DFT results

1. single Rh adatom at an A-type step on Rh(111) with 50% Ru in the edge row, at every other site: transition-state theory on PBEsol (remark: the same calculation in r2SCAN+rVV10 missed its lab check on barriers; the added element's arrangement is assumed) rate per path of hopping along the step's foot (25 °C) 0.00088 s⁻¹, rate per path of hopping along the step's foot (100 °C) 1.3 s⁻¹, rate per path of hopping along the step's foot (250 °C) 5100 s⁻¹, rate per path of hopping along the step's foot (400 °C) 510000 s⁻¹
2. Ru/Ru(0001), single adatom at a B-type step: transition-state theory on PBEsol (remark: the same calculation in r2SCAN+rVV10 missed its lab check on barriers; functionals disagree on its spin) rate per path of hopping along the step's foot (25 °C) 5.1 s⁻¹, rate per path of hopping along the step's foot (100 °C) 1000 s⁻¹, rate per path of hopping along the step's foot (250 °C) 410000 s⁻¹, rate per path of hopping along the step's foot (400 °C) 1.2e+07 s⁻¹
3. single Ag adatom at a triangular-microfacet step edge (B step) on the (0001) face of Co: transition-state theory on r2SCAN+rVV10 with RPBE's prefactor (remark: this method missed its lab check on barriers) rate per path of hopping along the step's foot (25 °C) 2.4e+08 s⁻¹, rate per path of hopping along the step's foot (100 °C) 1.4e+09 s⁻¹, rate per path of hopping along the step's foot (250 °C) 9.8e+09 s⁻¹, rate per path of hopping along the step's foot (400 °C) 2.9e+10 s⁻¹
4. Cu/Cu(111), single adatom at a B-type step with alternating Cu and Ti edge atoms: transition-state theory on r2SCAN+rVV10 with PBEsol's prefactor (remark: this method missed its lab check on barriers; the slab's magnetism may be an artefact; the added element's arrangement is assumed) rate per path of hopping along the step's foot (25 °C) 1.9 s⁻¹, rate per path of hopping along the step's foot (100 °C) 530 s⁻¹, rate per path of hopping along the step's foot (250 °C) 320000 s⁻¹, rate per path of hopping along the step's foot (400 °C) 1.1e+07 s⁻¹
5. single Mo adatom at a close-packed step on Mo(110) with 50% Ru in the edge row, at every other site: transition-state theory on RPBE with r2SCAN+rVV10's prefactor (remark: the same calculation in r2SCAN+rVV10 missed its lab check on barriers; the added element's arrangement is assumed) rate per path of hopping along the step's foot (25 °C) 19 s⁻¹, rate per path of hopping along the step's foot (100 °C) 3200 s⁻¹, rate per path of hopping along the step's foot (250 °C) 1.1e+06 s⁻¹, rate per path of hopping along the step's foot (400 °C) 2.8e+07 s⁻¹
6. a single Ir adatom at an A step (with a square microfacet), with Co in every second site of its edge, of Ir(111): transition-state theory on RPBE with PBEsol's prefactor (remark: the same calculation in r2SCAN+rVV10 missed its lab check on barriers; the adatom is metastable, as it's lower once it enters or rearranges the surface; the added element's arrangement is assumed) rate per path of hopping along the step's foot (25 °C) 2e-10 s⁻¹, rate per path of hopping along the step's foot (100 °C) 6.3e-06 s⁻¹, rate per path of hopping along the step's foot (250 °C) 0.85 s⁻¹, rate per path of hopping along the step's foot (400 °C) 590 s⁻¹
7. Cu/W(110), single adatom at a close-packed step: transition-state theory on RPBE with r2SCAN+rVV10's prefactor (remark: the same calculation in r2SCAN+rVV10 missed its lab check on barriers) rate per path of hopping along the step's foot (25 °C) 1.5e+07 s⁻¹, rate per path of hopping along the step's foot (100 °C) 1.7e+08 s⁻¹, rate per path of hopping along the step's foot (250 °C) 2.8e+09 s⁻¹, rate per path of hopping along the step's foot (400 °C) 1.3e+10 s⁻¹
8. single Ru adatom at a type-A step edge (square microfacet) of Pt(111): transition-state theory on PBEsol (remark: the same calculation in r2SCAN+rVV10 missed its lab check on barriers; the adatom is metastable, as it's lower once it enters or rearranges the surface) rate per path of hopping along the step's foot (25 °C) 3.3e-05 s⁻¹, rate per path of hopping along the step's foot (100 °C) 0.095 s⁻¹, rate per path of hopping along the step's foot (250 °C) 840 s⁻¹, rate per path of hopping along the step's foot (400 °C) 130000 s⁻¹